Relaxed structures from a DFT study of these cases:
- RuO4 adsorbed on a full inhibitor layer of (dimethylamino)dimethyl(octyl)silane (bound by SiMe2(nOct)(NMe2) → SiC12H28N* + ½ H2; 1.9 per nm²) on bare Ru(0001)
- the reaction RuO4 → RuO3* + O* at a full inhibitor layer of (dimethylamino)dimethyl(octyl)silane (bound by SiMe2(nOct)(NMe2) → SiC12H28N* + ½ H2; 1.9 per nm²) on bare Ru(0001)
- RuO4 adsorbed on a full inhibitor layer of (dimethylamino)dimethyl(octyl)silane (bound by SiMe2(nOct)(NMe2) → SiC12H28N* + ½ H2; 1.9 per nm²), less one molecule per cell, on bare Ru(0001)
- the reaction RuO4 → RuO3* + O* at a full inhibitor layer of (dimethylamino)dimethyl(octyl)silane (bound by SiMe2(nOct)(NMe2) → SiC12H28N* + ½ H2; 1.9 per nm²), less one molecule per cell, on bare Ru(0001)

They can include metastable forms and reference structures, such as a clean host or a free molecule. Learned potentials proposed many of the starting structures, and made any amorphous part.

A slab (C36H84N3O4Ru101Si3, net moment 0.8 μB), relaxed in r2SCAN+rVV10 with the first 50 atoms held:
231
Lattice="13.485 0 0 -6.7425 11.6784 0 0 0 30" pbc="T T F"
Ru 0 1.557 6
Ru 2.697 1.557 6
Ru 5.394 1.557 6
Ru 8.091 1.557 6
Ru 10.788 1.557 6
Ru -1.349 3.893 6
Ru 1.348 3.893 6
Ru 4.045 3.893 6
Ru 6.742 3.893 6
Ru 9.439 3.893 6
Ru -2.697 6.229 6
Ru 0 6.229 6
Ru 2.697 6.229 6
Ru 5.394 6.229 6
Ru 8.091 6.229 6
Ru -4.046 8.564 6
Ru -1.349 8.564 6
Ru 1.348 8.564 6
Ru 4.045 8.564 6
Ru 6.742 8.564 6
Ru -5.394 10.9 6
Ru -2.697 10.9 6
Ru 0 10.9 6
Ru 2.697 10.9 6
Ru 5.394 10.9 6
Ru 1.348 0.779 8.126
Ru 4.045 0.779 8.126
Ru 6.742 0.779 8.126
Ru 9.439 0.779 8.126
Ru 12.136 0.779 8.126
Ru 0 3.114 8.126
Ru 2.697 3.114 8.126
Ru 5.394 3.114 8.126
Ru 8.091 3.114 8.126
Ru 10.788 3.114 8.126
Ru -1.349 5.45 8.126
Ru 1.348 5.45 8.126
Ru 4.045 5.45 8.126
Ru 6.742 5.45 8.126
Ru 9.439 5.45 8.126
Ru -2.697 7.786 8.126
Ru 0 7.786 8.126
Ru 2.697 7.786 8.126
Ru 5.394 7.786 8.126
Ru 8.091 7.786 8.126
Ru -4.046 10.121 8.126
Ru -1.349 10.121 8.126
Ru 1.348 10.121 8.126
Ru 4.045 10.121 8.126
Ru 6.742 10.121 8.126
Ru 5.403 1.557 10.226
Ru 10.789 1.559 10.245
Ru 1.34 3.885 10.246
Ru -0.01 6.209 10.237
Ru 2.695 6.225 10.226
Ru 8.085 6.225 10.246
Ru 4.057 8.548 10.198
Ru 1.359 8.57 10.229
Ru 6.733 8.555 10.247
Ru -5.395 10.905 10.249
Ru -2.682 10.902 10.25
Ru 5.393 10.891 10.236
Ru -0.007 1.567 10.285
Ru 2.71 1.557 10.259
Ru 8.094 1.566 10.272
Ru -1.336 3.893 10.261
Ru 4.037 3.899 10.258
Ru 6.741 3.897 10.256
Ru 9.433 3.892 10.263
Ru -2.703 6.234 10.261
Ru 5.394 6.245 10.27
Ru -4.051 8.554 10.261
Ru -1.363 8.581 10.268
Ru -0.013 10.9 10.269
Ru 2.691 10.889 10.253
Ru 12.118 0.706 12.31
Ru 1.357 0.775 12.297
Ru 4.008 0.788 12.317
Ru 6.746 0.786 12.312
Ru 9.434 0.753 12.301
Ru 2.711 3.133 12.295
Ru 5.365 3.146 12.281
Ru 8.086 3.148 12.317
Ru 10.766 3.131 12.292
Ru 4.079 5.427 12.3
Ru 6.722 5.432 12.3
Ru -1.405 5.454 12.295
Ru 9.443 5.457 12.298
Ru -2.718 7.755 12.301
Ru 0.014 7.778 12.292
Ru 2.65 7.751 12.305
Ru 8.087 7.766 12.306
Ru -4.062 10.104 12.267
Ru 1.339 10.139 12.288
Ru 4.015 10.13 12.288
Ru 6.795 10.121 12.263
Ru -0.021 3.081 12.417
Ru 5.361 7.838 12.39
Ru -1.365 10.127 12.412
Ru 1.29 5.458 12.469
C 1.498 7.01 13.803
H 0.447 7.475 14.062
C 4.29 11.188 14.095
H 11.922 0.186 14.272
H 7.048 0.785 14.341
C 3.426 0.748 14.355
H 10.156 0.041 14.517
H 7.938 3.419 14.511
H 7.499 7.609 14.504
H 2.542 0.145 14.623
N -0.236 3.104 14.64
H 3.259 1.768 14.719
H 11.263 2.376 14.666
H -2.078 4.152 14.666
Si 0.729 4.68 14.668
H -2.331 8.189 14.688
N 5.48 8.274 14.664
H 7.304 9.389 14.659
N -1.493 10.136 14.723
H 6.044 2.177 14.81
H 1.91 6.975 14.815
H -3.523 9.508 14.835
H 0.606 10.282 14.913
H 1.33 1.746 15.047
H 3.146 4.872 15.03
H 5.582 6.195 15.02
C 6.916 8.42 14.991
C -1.64 3.229 15.051
H 3.96 6.882 15.148
C -2.531 9.172 15.147
C 6.383 1.19 15.154
H 2.26 8.855 15.204
Si 4.849 0.12 15.338
H -0.284 1.116 15.349
H -0.067 8.677 15.252
Si 4.568 9.754 15.306
H 9.178 1.517 15.383
C 0.347 2.003 15.418
H 9.368 3.963 15.356
H -1.246 6.116 15.402
C 5.009 7.057 15.372
C -0.227 9.745 15.371
H 2.629 3.289 15.471
C 8.395 3.497 15.525
C 2.363 4.343 15.587
H 7.527 5.417 15.871
C -0.33 5.725 15.852
C 2.919 9.229 15.981
C 8.583 2.102 16.096
H -1.737 3.227 16.146
H 7.089 8.326 16.07
H 0.236 6.574 16.242
H -2.536 9.039 16.236
H 6.475 4.081 16.297
C 7.513 4.429 16.345
C 7.286 1.353 16.383
H 2.454 10.111 16.43
H 0.423 2.284 16.477
H 5.152 7.156 16.456
H -0.246 9.953 16.45
H 6.511 10.796 16.478
H 11.193 0.659 16.719
H -0.615 5.121 16.719
H 7.529 0.374 16.811
H 3.023 8.477 16.768
C 5.518 10.444 16.771
O -4.867 10.053 16.936
H 9.173 2.155 17.018
H 4.607 4.69 16.996
C 2.464 4.711 17.067
C 4.434 0.037 17.168
H 6.725 1.885 17.157
H 2.314 5.791 17.186
H 3.357 0.138 17.305
H 9.425 6.083 17.434
H 5.701 9.638 17.495
C 4.744 11.578 17.456
H 3.891 3.21 17.605
H 1.662 4.235 17.641
H 10.081 4.459 17.568
H 4.923 0.851 17.706
C 3.816 4.304 17.65
H -2.017 10.783 17.659
C 7.934 4.579 17.805
H 3.806 11.191 17.87
C 9.337 5.145 17.994
H -0.354 1.097 18.165
O 7.531 7.832 18.19
H 7.86 3.614 18.323
H 7.226 5.25 18.303
Ru -4.816 9.113 18.378
O -3.221 8.505 18.522
C 12.252 0.592 18.58
H 10.83 2.211 18.597
H 5.195 6.547 18.551
H 3.471 6.832 18.756
H -1.327 4.129 18.925
H 0.2 3.272 19.081
C 4.078 4.786 19.076
H 3.651 9.064 19.145
C 4.327 6.288 19.171
C 11.36 1.58 19.326
H 5.903 11.522 19.278
H 1.232 5.743 19.372
H -0.393 6.429 19.35
H 4.953 4.262 19.476
C 9.652 5.395 19.462
H -2.855 5.859 19.593
C -0.657 3.65 19.652
H 3.235 4.507 19.722
O -5.275 10.042 19.733
H 10.583 1.012 19.849
H 8.908 6.065 19.899
H 9.636 4.46 20.029
C 0.361 5.964 19.992
H 5.873 8.424 20.09
C 3.859 9.184 20.212
C -1.405 2.496 20.314
H 4.133 10.228 20.374
C 4.594 6.768 20.592
C -0.187 4.704 20.65
H 0.665 6.703 20.735
C 4.967 8.247 20.68
H 2.927 8.994 20.751
H -0.717 1.908 20.933
H 11.341 2.923 21
H 5.407 6.169 21.017
H 3.71 6.574 21.213
H 0.569 4.267 21.312
H -1.033 4.974 21.292
H 5.225 8.488 21.715

A slab (C36H84N3O4Ru101Si3), relaxed in r2SCAN+rVV10 with the first 50 atoms held:
231
Lattice="13.485 0 0 -6.7425 11.6784 0 0 0 30" pbc="T T F"
Ru 0 1.557 6
Ru 2.697 1.557 6
Ru 5.394 1.557 6
Ru 8.091 1.557 6
Ru 10.788 1.557 6
Ru -1.349 3.893 6
Ru 1.348 3.893 6
Ru 4.045 3.893 6
Ru 6.742 3.893 6
Ru 9.439 3.893 6
Ru -2.697 6.229 6
Ru 0 6.229 6
Ru 2.697 6.229 6
Ru 5.394 6.229 6
Ru 8.091 6.229 6
Ru -4.046 8.564 6
Ru -1.349 8.564 6
Ru 1.348 8.564 6
Ru 4.045 8.564 6
Ru 6.742 8.564 6
Ru -5.394 10.9 6
Ru -2.697 10.9 6
Ru 0 10.9 6
Ru 2.697 10.9 6
Ru 5.394 10.9 6
Ru 1.348 0.779 8.126
Ru 4.045 0.779 8.126
Ru 6.742 0.779 8.126
Ru 9.439 0.779 8.126
Ru 12.136 0.779 8.126
Ru 0 3.114 8.126
Ru 2.697 3.114 8.126
Ru 5.394 3.114 8.126
Ru 8.091 3.114 8.126
Ru 10.788 3.114 8.126
Ru -1.349 5.45 8.126
Ru 1.348 5.45 8.126
Ru 4.045 5.45 8.126
Ru 6.742 5.45 8.126
Ru 9.439 5.45 8.126
Ru -2.697 7.786 8.126
Ru 0 7.786 8.126
Ru 2.697 7.786 8.126
Ru 5.394 7.786 8.126
Ru 8.091 7.786 8.126
Ru -4.046 10.121 8.126
Ru -1.349 10.121 8.126
Ru 1.348 10.121 8.126
Ru 4.045 10.121 8.126
Ru 6.742 10.121 8.126
Ru 5.396 1.538 10.244
Ru 8.101 1.546 10.232
Ru 10.801 1.544 10.24
Ru 6.708 3.919 10.187
Ru 9.456 3.898 10.229
Ru 2.695 6.241 10.198
Ru 1.353 8.551 10.241
Ru -5.374 10.894 10.244
Ru -2.695 10.88 10.236
Ru 5.396 10.894 10.23
Ru 2.701 1.543 10.256
Ru -0.006 1.563 10.264
Ru -1.344 3.894 10.265
Ru 1.35 3.906 10.277
Ru 4.036 3.892 10.256
Ru -2.706 6.235 10.27
Ru 0.014 6.222 10.269
Ru 5.396 6.237 10.268
Ru 8.097 6.225 10.263
Ru 4.058 8.546 10.261
Ru -4.041 8.565 10.256
Ru -1.347 8.576 10.259
Ru 6.747 8.56 10.263
Ru -0.014 10.906 10.258
Ru 2.705 10.892 10.267
Ru 8.017 3.162 12.207
Ru 12.183 0.747 12.314
Ru 1.358 0.761 12.282
Ru 4.045 0.788 12.33
Ru 6.831 0.803 12.335
Ru 2.702 3.08 12.287
Ru 5.379 3.075 12.301
Ru 4.063 5.449 12.307
Ru 6.73 5.418 12.275
Ru -1.329 5.486 12.298
Ru -2.675 7.785 12.301
Ru -0.015 7.793 12.283
Ru 8.122 7.772 12.308
Ru -4.046 10.136 12.287
Ru 1.39 10.074 12.282
Ru 6.741 10.162 12.291
Ru 9.361 0.737 12.402
Ru 0.006 3.106 12.404
Ru 10.774 3.213 12.385
Ru 9.454 5.414 12.375
Ru 2.7 7.842 12.357
Ru 5.463 7.755 12.393
Ru -1.358 10.13 12.385
Ru 4.071 10.054 12.367
Ru 1.332 5.422 12.477
O 10.825 1.553 13.499
C 2.678 6.344 13.714
O 9.919 4.171 14.03
H 3.648 5.658 14.002
O 8.146 1.055 14.071
C 5.329 10.486 14.098
H 6.492 10.465 14.149
C 4.568 1.705 14.195
H 5.479 2.345 14.348
Ru 8.48 2.936 14.485
H 7.772 6.893 14.479
H 7.734 8.696 14.509
H 5.116 11.482 14.514
H 1.756 1.826 14.649
H 3.746 2.267 14.669
N -0.016 2.992 14.679
Si 0.843 4.614 14.673
H 2.489 6.674 14.743
H -1.839 8.202 14.75
H 0.359 9.016 14.658
N -1.348 10.254 14.678
H 0.247 0.907 14.804
N 5.855 7.728 14.83
H 0.72 10.755 14.822
H -1.32 5.891 14.866
H -3.232 9.287 14.902
C 7.324 7.782 14.964
C 0.761 1.828 15.102
H 2.671 8.726 15.061
C 0.035 9.957 15.12
H -1.925 3.77 15.226
H 5.808 5.625 15.156
C -2.189 9.145 15.187
Si 4.786 0.205 15.334
C -0.386 5.829 15.441
H 0.067 6.825 15.409
Si 5.066 9.235 15.437
H -4.395 11.263 15.418
H 11.75 2.039 15.464
C -1.224 3 15.529
O 7.342 3.62 15.55
H 3.21 4.501 15.595
C 5.429 6.546 15.612
H 4.346 6.498 15.679
C 3.281 9.046 15.907
C 2.206 4.371 16.014
H 7.645 7.753 16.014
C -3.62 11.55 16.133
H 0.871 1.802 16.195
H 0.091 9.835 16.21
H 2.935 10.046 16.192
H 6.974 0.809 16.275
H -2.114 9.06 16.281
H 2.188 3.334 16.362
H -0.649 5.605 16.476
H 2.807 0.794 16.627
H -0.92 3.168 16.571
H 5.834 6.605 16.633
C 5.979 0.665 16.711
H 7.065 9.969 16.686
H 12.09 0.177 16.8
H 5.372 2.741 16.77
H 3.127 8.382 16.759
H 2.036 6.325 16.942
H -3.551 10.778 16.902
C 6.017 9.801 16.965
C 2.046 5.271 17.245
H -0.67 11.505 17.414
C 5.592 1.934 17.477
H -2.719 6.347 17.637
C 5.465 11.091 17.579
H 1.07 5.094 17.714
H 6.033 9.008 17.726
H 7.636 2.422 17.805
H 4.11 5.256 17.847
H 8.47 5.265 17.911
H 4.46 10.92 17.981
H 4.676 1.767 18.059
H 6.202 4.462 18.145
H -1.952 4.852 18.156
H 0.623 0.139 18.261
C 3.131 5.042 18.29
H -1.052 2.008 18.434
C 6.716 2.407 18.396
H 9.266 3.785 18.382
H 3.15 3.976 18.547
C -2.383 5.79 18.516
H 2.086 9.952 18.569
H 2.238 7.691 18.676
C 6.36 11.661 18.674
C 8.838 4.711 18.784
H 3.985 7.609 18.827
C 6.468 3.794 18.973
H -1.584 6.364 18.995
H 6.868 1.682 19.206
C 12.587 1.293 19.252
C 3.044 7.373 19.344
C 9.943 5.511 19.461
H 6.476 10.921 19.476
H 2.25 11.422 19.52
H 5.598 3.764 19.64
C 2.956 5.867 19.563
C 2.093 10.344 19.588
H 11.598 1.133 19.701
C 7.665 4.394 19.706
H 9.532 6.455 19.838
H 1.044 1.991 19.857
H -0.428 3.973 19.897
H 1.986 5.628 20.018
H 4.152 9.852 19.998
H 1.098 10.18 20.012
H 7.352 5.32 20.204
C 0.036 1.911 20.284
H 10.306 4.965 20.34
H 3.718 5.568 20.292
C 3.165 9.679 20.446
H 7.995 3.717 20.504
C 2.968 8.176 20.638
C -0.419 3.286 20.753
H 0.124 1.238 21.146
H -1.458 3.227 21.102
H 1.999 7.993 21.119
H 3.729 7.802 21.332
H 0.032 5.956 21.405
H 3.189 10.163 21.427
H 1.491 3.9 21.523
C 0.447 3.876 21.858
C 0.003 5.275 22.261
H -1.024 5.266 22.634
H 0.423 3.213 22.729
H 0.64 5.695 23.041

A slab (C36H84N3O4Ru101Si3, net moment 0.5 μB), relaxed in r2SCAN+rVV10 with the first 50 atoms held:
231
Lattice="13.485 0 0 -6.7425 11.6784 0 0 0 30" pbc="T T F"
Ru 0 1.557 6
Ru 2.697 1.557 6
Ru 5.394 1.557 6
Ru 8.091 1.557 6
Ru 10.788 1.557 6
Ru -1.349 3.893 6
Ru 1.348 3.893 6
Ru 4.045 3.893 6
Ru 6.742 3.893 6
Ru 9.439 3.893 6
Ru -2.697 6.229 6
Ru 0 6.229 6
Ru 2.697 6.229 6
Ru 5.394 6.229 6
Ru 8.091 6.229 6
Ru -4.046 8.564 6
Ru -1.349 8.564 6
Ru 1.348 8.564 6
Ru 4.045 8.564 6
Ru 6.742 8.564 6
Ru -5.394 10.9 6
Ru -2.697 10.9 6
Ru 0 10.9 6
Ru 2.697 10.9 6
Ru 5.394 10.9 6
Ru 1.348 0.779 8.126
Ru 4.045 0.779 8.126
Ru 6.742 0.779 8.126
Ru 9.439 0.779 8.126
Ru 12.136 0.779 8.126
Ru 0 3.114 8.126
Ru 2.697 3.114 8.126
Ru 5.394 3.114 8.126
Ru 8.091 3.114 8.126
Ru 10.788 3.114 8.126
Ru -1.349 5.45 8.126
Ru 1.348 5.45 8.126
Ru 4.045 5.45 8.126
Ru 6.742 5.45 8.126
Ru 9.439 5.45 8.126
Ru -2.697 7.786 8.126
Ru 0 7.786 8.126
Ru 2.697 7.786 8.126
Ru 5.394 7.786 8.126
Ru 8.091 7.786 8.126
Ru -4.046 10.121 8.126
Ru -1.349 10.121 8.126
Ru 1.348 10.121 8.126
Ru 4.045 10.121 8.126
Ru 6.742 10.121 8.126
Ru 5.396 1.538 10.243
Ru 8.101 1.544 10.229
Ru 10.801 1.544 10.24
Ru 6.709 3.918 10.191
Ru 9.458 3.9 10.227
Ru 2.695 6.241 10.197
Ru 1.353 8.551 10.242
Ru -5.375 10.894 10.243
Ru -2.696 10.88 10.236
Ru 5.396 10.894 10.23
Ru 2.7 1.543 10.256
Ru -0.006 1.562 10.264
Ru -1.345 3.895 10.265
Ru 1.35 3.906 10.277
Ru 4.036 3.892 10.257
Ru -2.706 6.235 10.271
Ru 0.014 6.223 10.27
Ru 5.396 6.237 10.268
Ru 8.097 6.227 10.262
Ru 4.058 8.546 10.261
Ru -4.041 8.565 10.256
Ru -1.347 8.576 10.259
Ru 6.746 8.561 10.263
Ru -0.015 10.906 10.258
Ru 2.705 10.893 10.266
Ru 8.017 3.164 12.202
Ru 12.181 0.748 12.315
Ru 1.357 0.761 12.281
Ru 4.045 0.789 12.33
Ru 6.83 0.805 12.333
Ru 2.701 3.081 12.287
Ru 5.38 3.074 12.3
Ru 4.062 5.449 12.307
Ru 6.731 5.419 12.275
Ru -1.33 5.487 12.298
Ru -2.676 7.786 12.301
Ru -0.015 7.794 12.283
Ru 8.121 7.773 12.307
Ru -4.047 10.137 12.287
Ru 1.389 10.076 12.282
Ru 6.74 10.163 12.291
Ru 9.359 0.738 12.4
Ru 0.006 3.105 12.404
Ru 10.772 3.215 12.383
Ru 9.451 5.413 12.373
Ru 2.7 7.841 12.357
Ru 5.463 7.755 12.393
Ru -1.359 10.13 12.386
Ru 4.07 10.054 12.367
Ru 1.332 5.421 12.477
O 10.82 1.556 13.5
C 2.678 6.344 13.714
O 9.917 4.175 14.028
H 3.648 5.658 14.002
O 8.139 1.056 14.069
C 5.328 10.487 14.098
H 6.491 10.464 14.15
C 4.569 1.703 14.198
H 5.482 2.341 14.347
Ru 8.493 2.928 14.508
H 7.77 6.896 14.484
H 7.731 8.698 14.51
H 5.116 11.484 14.513
H 1.757 1.827 14.653
H 3.749 2.269 14.67
N -0.015 2.992 14.681
Si 0.844 4.614 14.673
H 2.49 6.674 14.744
H 0.358 9.019 14.66
N -1.35 10.256 14.681
H 0.249 0.907 14.807
N 5.852 7.73 14.831
H -1.842 8.203 14.751
H 0.717 10.757 14.825
H -1.318 5.892 14.863
H -3.234 9.289 14.905
C 7.321 7.785 14.966
C 0.762 1.828 15.104
H 2.666 8.728 15.059
C 0.033 9.959 15.123
H -1.924 3.769 15.225
H 5.805 5.627 15.154
C -2.191 9.147 15.189
Si 4.786 0.205 15.338
C -0.386 5.829 15.441
H 0.067 6.825 15.41
Si 5.061 9.236 15.435
H -4.396 11.262 15.434
H 11.752 2.039 15.466
C -1.223 3.001 15.529
O 7.364 3.622 15.569
H 3.211 4.502 15.595
C 5.427 6.548 15.612
H 4.343 6.499 15.678
C 3.276 9.047 15.905
C 2.207 4.373 16.015
H 7.64 7.759 16.017
C -3.617 11.552 16.143
H 0.871 1.803 16.198
H 0.088 9.836 16.212
H 2.93 10.047 16.192
H 6.975 0.808 16.281
H -2.115 9.06 16.283
H 2.189 3.336 16.364
H -0.652 5.605 16.475
H 2.811 0.796 16.637
H -0.92 3.17 16.572
H 5.831 6.605 16.633
C 5.979 0.665 16.717
H 7.057 9.968 16.689
H 12.078 0.176 16.8
H 5.371 2.741 16.772
H 3.124 8.382 16.757
H 2.039 6.327 16.942
H -3.541 10.782 16.914
C 6.008 9.801 16.966
C 2.048 5.274 17.245
H -0.672 11.506 17.421
C 5.592 1.935 17.481
H -2.727 6.357 17.633
C 5.456 11.091 17.58
H 1.071 5.097 17.714
H 6.023 9.007 17.726
H 7.635 2.426 17.811
H 4.112 5.259 17.849
H 8.463 5.275 17.911
H 4.452 10.919 17.983
H 4.676 1.769 18.063
H 6.195 4.465 18.147
H -1.96 4.862 18.151
H 0.614 0.141 18.257
C 3.133 5.044 18.291
H -1.064 2.007 18.434
C 6.714 2.411 18.4
H 9.259 3.795 18.382
H 3.152 3.977 18.546
C -2.39 5.8 18.512
H 2.082 9.951 18.57
H 2.249 7.693 18.675
C 6.352 11.662 18.673
C 8.832 4.721 18.784
H 3.996 7.607 18.84
C 6.463 3.798 18.976
H -1.59 6.373 18.989
H 6.867 1.687 19.211
C 12.578 1.292 19.251
C 3.049 7.373 19.349
C 9.938 5.521 19.459
H 6.47 10.921 19.474
H 2.24 11.421 19.522
H 5.594 3.767 19.643
C 2.957 5.867 19.565
C 2.087 10.342 19.59
H 11.59 1.131 19.701
C 7.659 4.404 19.707
H 9.527 6.465 19.835
H 1.034 1.998 19.854
H -0.452 3.97 19.899
H 1.986 5.63 20.017
H 4.146 9.855 20.001
H 1.092 10.176 20.012
H 7.342 5.331 20.201
C 0.026 1.911 20.283
H 10.302 4.976 20.337
H 3.716 5.565 20.295
C 3.16 9.681 20.449
H 7.991 3.731 20.507
C 2.966 8.177 20.641
C -0.434 3.284 20.755
H 0.12 1.237 21.143
H -1.471 3.219 21.109
H 1.995 7.992 21.118
H 3.724 7.805 21.34
H 0.014 5.956 21.397
H 3.183 10.165 21.43
H 1.478 3.905 21.515
C 0.436 3.88 21.854
C -0.011 5.279 22.255
H -1.037 5.269 22.632
H 0.417 3.219 22.728
H 0.628 5.703 23.031

A slab (C24H56N2O4Ru101Si2), relaxed in r2SCAN+rVV10 with the first 50 atoms held:
189
Lattice="13.485 0 0 -6.7425 11.6784 0 0 0 27.5" pbc="T T F"
Ru 0 1.557 6
Ru 2.697 1.557 6
Ru 5.394 1.557 6
Ru 8.091 1.557 6
Ru 10.788 1.557 6
Ru -1.349 3.893 6
Ru 1.348 3.893 6
Ru 4.045 3.893 6
Ru 6.742 3.893 6
Ru 9.439 3.893 6
Ru -2.697 6.229 6
Ru 0 6.229 6
Ru 2.697 6.229 6
Ru 5.394 6.229 6
Ru 8.091 6.229 6
Ru -4.046 8.564 6
Ru -1.349 8.564 6
Ru 1.348 8.564 6
Ru 4.045 8.564 6
Ru 6.742 8.564 6
Ru -5.394 10.9 6
Ru -2.697 10.9 6
Ru 0 10.9 6
Ru 2.697 10.9 6
Ru 5.394 10.9 6
Ru 1.348 0.779 8.126
Ru 4.045 0.779 8.126
Ru 6.742 0.779 8.126
Ru 9.439 0.779 8.126
Ru 12.136 0.779 8.126
Ru 0 3.114 8.126
Ru 2.697 3.114 8.126
Ru 5.394 3.114 8.126
Ru 8.091 3.114 8.126
Ru 10.788 3.114 8.126
Ru -1.349 5.45 8.126
Ru 1.348 5.45 8.126
Ru 4.045 5.45 8.126
Ru 6.742 5.45 8.126
Ru 9.439 5.45 8.126
Ru -2.697 7.786 8.126
Ru 0 7.786 8.126
Ru 2.697 7.786 8.126
Ru 5.394 7.786 8.126
Ru 8.091 7.786 8.126
Ru -4.046 10.121 8.126
Ru -1.349 10.121 8.126
Ru 1.348 10.121 8.126
Ru 4.045 10.121 8.126
Ru 6.742 10.121 8.126
Ru 5.379 1.54 10.23
Ru 8.095 1.547 10.238
Ru 10.786 1.555 10.247
Ru 6.738 3.903 10.239
Ru 9.449 3.899 10.207
Ru 0.002 6.212 10.25
Ru 2.697 6.228 10.236
Ru 1.36 8.557 10.246
Ru 4.06 8.573 10.208
Ru 5.388 10.903 10.245
Ru -0.012 1.562 10.259
Ru 2.697 1.553 10.26
Ru -1.336 3.9 10.256
Ru 1.343 3.894 10.252
Ru 4.026 3.893 10.269
Ru -2.71 6.234 10.278
Ru 5.388 6.238 10.255
Ru 8.093 6.225 10.265
Ru -4.05 8.567 10.261
Ru -1.36 8.568 10.274
Ru 6.748 8.561 10.253
Ru -5.396 10.895 10.261
Ru -2.7 10.886 10.251
Ru -0.021 10.895 10.263
Ru 2.699 10.893 10.25
Ru 12.127 0.743 12.28
Ru 1.33 0.758 12.285
Ru 4.031 0.793 12.327
Ru 6.747 0.83 12.28
Ru 2.69 3.119 12.298
Ru 5.414 3.124 12.277
Ru 8.038 3.108 12.322
Ru 10.764 3.136 12.282
Ru 4.072 5.431 12.316
Ru -1.365 5.467 12.302
Ru 6.701 5.509 12.292
Ru -2.736 7.757 12.305
Ru 0.021 7.77 12.303
Ru 2.659 7.775 12.314
Ru 5.39 7.803 12.302
Ru 8.093 7.785 12.31
Ru -4.077 10.114 12.306
Ru 1.348 10.126 12.288
Ru 4.044 10.098 12.286
Ru 6.729 10.107 12.303
Ru 9.468 0.735 12.388
Ru -0.051 3.077 12.387
Ru 9.425 5.457 12.352
Ru -1.365 10.124 12.395
Ru 1.319 5.443 12.543
O 9.369 3.766 13.78
C 1.545 7.048 13.845
O 7.003 2.258 13.898
H 0.514 7.494 14.127
O 9.371 0.874 14.301
C 4.211 1.259 14.387
H 3.942 5.587 14.38
H 1.517 1.551 14.515
H 5.052 7.825 14.524
H 0.83 9.768 14.546
H 5.064 1.906 14.616
N -0.115 2.905 14.595
Si 0.79 4.524 14.693
N -1.265 10.154 14.689
H -0.068 0.817 14.836
H 3.324 1.772 14.765
H 11.483 1.996 14.844
H 2.042 7.078 14.822
H -4.497 10.128 14.808
H 6.275 10.167 14.8
H -2.619 8.529 14.917
H 0.403 11.471 14.851
C 0.564 1.687 15.043
H -2.024 3.766 14.952
H -0.914 8.097 15.008
Ru 8.602 2.397 15.064
H 4.744 4.194 15.137
H 6.404 5.899 15.112
C 0.135 10.441 15.082
C -1.456 2.875 15.207
C 4.376 5.205 15.34
H -1.283 5.905 15.254
C -1.642 8.851 15.285
H 3.875 9.999 15.323
Si -2.389 11.407 15.401
H 2.68 3.191 15.646
C 5.188 7.591 15.606
C 5.525 6.118 15.74
C -4.045 10.599 15.693
C -0.381 5.56 15.769
H 7.223 8.235 15.813
C 5.987 9.996 15.855
H 4.464 11.546 15.89
C 2.163 4.102 15.952
H 4.208 7.801 16.049
C 4.554 10.47 16.044
H -4.739 11.374 16.022
H 0.773 1.713 16.122
H 0.154 6.442 16.13
C 6.232 8.527 16.186
H 0.29 10.265 16.154
H -1.375 2.8 16.3
C 3.235 5.119 16.346
H -1.672 8.913 16.383
H 2.799 6.107 16.531
H -4.003 9.843 16.481
H 6.665 10.614 16.452
H -0.688 4.99 16.648
O 8.555 2.604 16.72
H 1.589 3.824 16.849
H 5.823 5.891 16.772
H 6.02 0.75 16.876
C 5.082 0.215 17.07
H 4.186 10.246 17.051
H 3.653 1.851 17.182
H 3.679 4.81 17.301
H 6.258 8.39 17.274
H -1.393 11.028 17.687
C 4.146 1.141 17.859
H 3.34 0.555 18.318
H 5.638 2.558 18.427
C 4.878 1.946 18.926
H 3.285 3.386 19.094
H 6.011 4.582 19.134
H 7.359 6.767 19.25
H 4.557 5.529 19.393
H 5.428 1.266 19.588
H 5.891 7.682 19.589
C 3.953 2.824 19.761
C 5.341 4.963 19.914
C 6.693 7.099 20.05
H 3.304 2.181 20.364
C 4.696 3.805 20.667
H 7.259 7.767 20.701
C 6.122 5.911 20.813
H 5.466 3.264 21.23
H 6.933 5.358 21.3
H 4.004 4.213 21.412
H 5.469 6.268 21.618
